DFT results

Compound	Space group	System	Functional	Remark	Result
Rb₂TiBrCl₅	I4mm, #107	-	DFT-PBEsol	-	formation energy -1.85 eV/atom
Ra₂LuMoO₆	Fm3̄m, #225	neutral lutetium vacancy defect (Vac_Lu), 40-atom supercell, referenced to the pure elements	DFT-HSE06	doubtful: it includes the strain energy of another functional's geometry	E_f 4.09 eV
LiSn₂BiSe₄	P2/m, #10	neutral lithium antisite on the bismuth site (Li_Bi), 32-atom supercell, referenced to the pure elements	DFT-r2SCAN	-	E_f -1.35 eV
(112̄0)-oriented ScVB₄ surface	P6/mmm, #191	t_film = 9.1 Å	DFT (LDA)	-	workfunction 4.96 eV
Y₃Zn₂Ga	P4/mmm, #123	neutral oxygen at an interstitial site (Oᵢ), 24-atom simulation cell	r2SCAN+D3(BJ)	-	average DOS within approximately ±0.4 eV of the Fermi level 0.609 states/eV per atom
M-YTaO₄	-	calcium dopant on a tantalum site (Ca_Ta), 1-in-4 replacement	DFT-r2SCAN	doubtful	largest atomic spin magnetic moment 0.669 μB
(112̄0)-oriented InAl₃BAs₅ surface	R3m, #160	t_film = 5.9 Å	DFT (LDA)	-	electron affinity 4.78 eV
HfTi3As2P2	P3m1	-	DFT-r2SCAN	-	computed energy gap 0.00 eV
(0 1 0)-oriented YSc₂CuAl₃Ge₂ surface	Amm2, #38	t_film = 11.8 Å	vdW-DF	doubtful: it includes the strain energy of another functional's geometry	E_surf 1.09 J/m²
Y₂MnNi₄P₃	P4̄m2, #115	rhenium dopant on a manganese site (Re_Mn), 1-in-4 replacement	r2SCAN+rVV10	-	substitution energy E_sub 1.49 eV
Rh₄CuAl₃	Pmmm, #47	neutral copper antisite on the aluminum site (Cu_Al) (14-fold site), 32-atom supercell, referenced to the pure elements	DFT-PBEsol	-	E_f 2.44 eV
LaAg2Zn2	I4/mmm	(100) surface, 6.4 Å film	r2SCAN+SOC	-	workfunction 3.44 eV
In₄Ga₃Sb₇	R3, #146	neutral gallium vacancy defect (Vac_Ga), 28-atom simulation cell	DFT-r2SCAN	-	average outward relaxation of the first-neighbor shell around the defect -0.266 angstrom; maximum host-atom displacement 0.347 angstrom
(0 1 0)-oriented CuGa₂AsSe₂ surface	Cmc2₁, #36	t_film = 6.8 Å	HSEsol	-	IP 5.67 eV
(0 1 0)-oriented Sc₅HfN₆ surface	C2/m, #12	t_film = 9.5 Å	r2SCAN+SOC	-	average DOS within approximately ±0.2 eV of the Fermi level 0.222 states/eV per atom
(101̄0)-oriented Cs₂KI₃ surface	P3̄m1, #164	t_film = 13.6 Å	DFT-r2SCAN	-	E_surf 0.22 J/m²